Simulation summary

1. Pt interstitial within a freestanding 2H-MoS2 monolayer: rev-vdW-DF2 (remark: the same atoms are lower as another defect; such values missed their lab check) transition level above valence band (0/-1) 1.77 eV, transition level below conduction band (0/-1) -0.05 eV, transition level relative to the vacuum level (0/-1) -4.39 eV
2. zirconia in Pca21, palladium substituting for zirconium (PdZr): r²SCAN with HSE06 band edges (remark: less sure for a partly filled d or f shell; the host's gap may be too narrow) transition level above valence band (+1/0) 0.92 eV, transition level below conduction band (+1/0) 4.58 eV, transition level above valence band (0/-1) 2.14 eV, transition level below conduction band (0/-1) 3.36 eV, transition level above valence band (-1/-2) 2.80 eV, transition level below conduction band (-1/-2) 2.70 eV
3. polar orthorhombic hafnium oxide in Pca21, tantalum substituting for hafnium (TaHf): DD-RSH-CAM (remark: spin-orbit coupling matters here, and is left out; less sure for a partly filled d or f shell; an unsure finite-size correction; this method missed its lab check) transition level above valence band (-3/-5) 6.33 eV, transition level below conduction band (-3/-5) 0.77 eV
4. wurtzite aluminum nitride, carbon substituting for nitrogen (CN), net spin 0 μB at charge +3 and 1 μB at charge +2: HSE06 hybrid DFT (remark: one charge is never the lowest (negative U); the spin is unsure) transition level above valence band (+3/+2) 0.47 eV, transition level below conduction band (+3/+2) 5.12 eV
5. free-standing single layer of 1T-PtSe2 with one adsorbed aluminum atom: dielectric-dependent range-separated hybrid r²SCAN (remark: depends on the cell's size; the same atoms are lower as another defect; such values missed their lab check) transition level above valence band (+1/0) 0.82 eV, transition level below conduction band (+1/0) 1.66 eV, transition level relative to the vacuum level (+1/0) -5.63 eV, transition level above valence band (0/-1) 1.96 eV, transition level below conduction band (0/-1) 0.51 eV, transition level relative to the vacuum level (0/-1) -4.48 eV
6. C in Fd-3m, O on C's site next to O on C's site, in its lowest form at each charge: DD-r²SCAN (remark: the spin is unsure) transition level above valence band (+1/0) 2.17 eV, pressure coefficient of the transition level's height above the valence band (+1/0) 11 meV/GPa, pressure coefficient of the transition level's depth below the conduction band (+1/0) -6 meV/GPa
7. α-AlF3 in R-3c, Ru on Al's site: r²SCAN with HSE06 band edges (remark: less sure for a partly filled d or f shell; the host's gap may be too narrow) transition level above valence band (+1/0) 3.97 eV, transition level below conduction band (+1/0) 6.55 eV, transition level above valence band (0/-1) 6.86 eV, transition level below conduction band (0/-1) 3.66 eV
8. diamond cubic silicon in Fd-3m, ruthenium at an interstitial site (Ru_i), in its lowest form at each charge: HSE06 hybrid DFT (remark: the spin is unsure) transition level above valence band (+1/0) 0.12 eV, pressure coefficient of the transition level's height above the valence band (+1/0) 1 meV/GPa, pressure coefficient of the transition level's depth below the conduction band (+1/0) -19 meV/GPa [observed: Si (Fd-3m): defect level above the valence band = 0.26 eV (for Ru, donor, interstitial (uncertain))]
9. substitutional Ag on the Sn site in freestanding 1T-SnS2 monolayer: HSE06 hybrid DFT (remark: such values missed their lab check) transition level above valence band (0/-1) 1.38 eV, transition level below conduction band (0/-1) 1.14 eV, transition level relative to the vacuum level (0/-1) -6.06 eV, transition level above valence band (-1/-2) 2.61 eV, transition level below conduction band (-1/-2) -0.09 eV, transition level relative to the vacuum level (-1/-2) -4.83 eV
10. ZnInGaO4 in R3m, Ge on In's site: r²SCAN with HSE06 band edges + a hydrogenic model with r²SCAN's band mass (remark: the host's gap may be too narrow; this method missed its lab check) transition level above valence band (+1/0) 3.00 eV, transition level below conduction band (+1/0) 0.03 eV
11. Al adatom defect in free-standing monolayer MoSe2 (2H phase): dielectric-dependent range-separated hybrid r²SCAN (remark: the defect holds the carrier little better than the perfect sheet does; a charge is only barely stable; such values missed their lab check) transition level above valence band (0/-1) 2.36 eV, transition level below conduction band (0/-1) 0.08 eV, transition level relative to the vacuum level (0/-1) -3.63 eV
12. Pd on S's site in free-standing monolayer PdS2 (pentagonal): r²SCAN+rVV10 (remark: such values missed their lab check) transition level above valence band (0/-1) 1.70 eV, transition level below conduction band (0/-1) -0.26 eV, transition level relative to the vacuum level (0/-1) -4.05 eV
13. beta-silicon nitride, arsenic substituting for silicon (AsSi), net spin 1 μB at charge -2 and 0 μB at charge -3: HISS (remark: it has rearranged away from the named sites; one charge is never the lowest (negative U); this method missed its lab check) transition level above valence band (-2/-3) 5.39 eV, transition level below conduction band (-2/-3) 1.23 eV
14. rhombohedral bismuth telluride, gallium substituting for bismuth (GaBi): DD-RSH-CAM (remark: a charge may not be stable; spin-orbit coupling matters here, and is left out; this method missed its lab check) transition level above valence band (0/-2) 0.58 eV, transition level below conduction band (0/-2) 0.11 eV
15. low quartz (silica), native silicon interstitial (Si_i), net spin 1 μB at charge +3 and 0 μB at charge +2: HISS (remark: one charge is never the lowest (negative U); an unsure charge correction; this method missed its lab check) transition level above valence band (+3/+2) 2.12 eV, transition level below conduction band (+3/+2) 6.85 eV
16. rutile SnO2 in P42/mnm, interstitial Cu: G₀W₀@r²SCAN + r²SCAN relaxation energies (remark: a lower state may be missing; less sure for a partly filled d or f shell; the host's gap may be too narrow; a doubtful quasiparticle; not converged with the cell's size; not checked against measurements) transition level above valence band (+2/+1) 3.21 eV
17. cubic boron nitride, phosphorus substituting for boron (PB): r²SCAN with HSE06 band edges (remark: an unsure finite-size correction; the host's gap may be too narrow) transition level above valence band (+2/+1) 4.31 eV, transition level below conduction band (+2/+1) 1.48 eV
18. an adatom of F on free-standing monolayer 2H-WS2: r²SCAN+rVV10 (remark: such values missed their lab check) transition level above valence band (+1/0) 0.39 eV, transition level below conduction band (+1/0) 1.59 eV, transition level relative to the vacuum level (+1/0) -5.57 eV, transition level above valence band (0/-1) 1.05 eV, transition level below conduction band (0/-1) 0.92 eV, transition level relative to the vacuum level (0/-1) -4.90 eV
19. interstitial O in amorphous In-Zn oxide (In:Zn = 1:3), at a site where it rests at charge 0 as a peroxide ion, with O bonded to Zn at 2.00 Å, Zn at 2.08 Å, Zn at 2.22 Å, and O bonded to Zn at 2.04 Å, In at 2.13 Å, Zn at 2.13 Å: HSE06 hybrid DFT (remark: a learned potential made the glass; not checked against measurements, and a related check on crystals missed; one site in one model) transition level above valence band (0/-2) 1.37 eV
20. ordered Hf0.5Zr0.5O2 in Cmmm, silicon substituting for hafnium (SiHf): HSE06 hybrid DFT (remark: the carriers may be the host's own; a charge may not be stable; the host's gap may be too narrow) transition level above valence band (0/-2) 4.98 eV, transition level below conduction band (0/-2) 0.34 eV
21. alpha-alumina in R-3c, ruthenium substituting for aluminum (RuAl): DD-RSH-CAM (remark: less sure for a partly filled d or f shell; an unsure finite-size correction; the host's gap may be too wide) transition level above valence band (-2/-5) 9.22 eV, transition level below conduction band (-2/-5) 0.76 eV
22. Pb substituting for Se in free-standing monolayer 2H-WSe2: dielectric-dependent range-separated hybrid r²SCAN (remark: such values missed their lab check) transition level above valence band (+1/0) 0.56 eV, transition level below conduction band (+1/0) 2.01 eV, transition level relative to the vacuum level (+1/0) -5.20 eV, transition level above valence band (0/-1) 1.67 eV, transition level below conduction band (0/-1) 0.90 eV, transition level relative to the vacuum level (0/-1) -4.09 eV
23. beta-silicon carbide, nitrogen at an interstitial site (N_i), in its lowest form at each charge: DD-r²SCAN (remark: the spin is unsure; not checked against measurements) transition level above valence band (+2/+1) 0.50 eV, pressure coefficient of the transition level's height above the valence band (+2/+1) 2 meV/GPa, pressure coefficient of the transition level's depth below the conduction band (+2/+1) -4 meV/GPa
24. tetragonal barium titanate, ruthenium substituting for titanium (RuTi): HSE06 hybrid DFT (remark: the perfect host is probably unstable at 0 K; less sure for a partly filled d or f shell; a charge may not be stable; the host's gap is unsure) transition level above valence band (+4/+3) 0.08 eV, transition level below conduction band (+4/+3) 3.29 eV, transition level above valence band (+3/+2) 0.29 eV, transition level below conduction band (+3/+2) 3.08 eV
25. rutile titanium dioxide in P42/mnm, palladium at an interstitial site (Pd_i): DD-RSH-CAM (remark: a lower state may be missing; less sure for a partly filled d or f shell; this method missed its lab check) transition level above valence band (+1/0) 3.46 eV, transition level below conduction band (+1/0) 0.62 eV
26. zinc-blende CdS in F-43m, interstitial W: r²SCAN with HSE06 band edges (remark: a lower state may be missing; spin-orbit coupling matters here, and is left out; less sure for a partly filled d or f shell) transition level above valence band (+2/+1) 1.68 eV, transition level below conduction band (+2/+1) 0.43 eV
27. ordered Sc0.125Al0.875N in Cm, arsenic at an interstitial site (As_i), an ordered alloy: r²SCAN with HSE06 band edges (remark: a lower state may be missing; the host's gap may be too narrow) transition level above valence band (+1/0) 2.37 eV, transition level below conduction band (+1/0) 2.98 eV, transition level above valence band (0/-1) 3.64 eV, transition level below conduction band (0/-1) 1.70 eV
28. selenium adatom on a single layer of GaSe in vacuum, with no substrate: r²SCAN+rVV10 + spin-orbit coupling (remark: such values missed their lab check) transition level above valence band (+2/+1) -0.75 eV, transition level below conduction band (+2/+1) 3.32 eV, transition level relative to the vacuum level (+2/+1) -6.80 eV
29. zinc-blende Si0.5Ge0.5, boron–vacancy complex (BSi–VSi), an ordered alloy, in its lowest form at each charge: DD-r²SCAN (remark: the spin is unsure; not checked against measurements) transition level above valence band (0/-1) 0.36 eV, pressure coefficient of the transition level's height above the valence band (0/-1) -6 meV/GPa, pressure coefficient of the transition level's depth below the conduction band (0/-1) -11 meV/GPa
30. ferroelectric lithium tantalate in R3c, sodium substituting for lithium (NaLi): HSE06 hybrid DFT (remark: the carriers may be the host's own; a charge may not be stable; the host's gap is unsure) transition level above valence band (+4/+3) 0.61 eV, transition level below conduction band (+4/+3) 4.88 eV
31. germanium atom replacing selenium in a free-standing InSe monolayer: dielectric-dependent range-separated hybrid r²SCAN (remark: the defect holds the carrier little better than the perfect sheet does; a charge is only barely stable; such values missed their lab check) transition level above valence band (+2/+1) 0.31 eV, transition level below conduction band (+2/+1) 2.87 eV, transition level relative to the vacuum level (+2/+1) -6.63 eV
32. Tl_i in amorphous SiO2, mean over cells' lowest sites: DD-PBE0 on r²SCAN geometries (remark: not checked against measurements; a learned potential made the glass) transition level above valence band (+1/0) 7.85 eV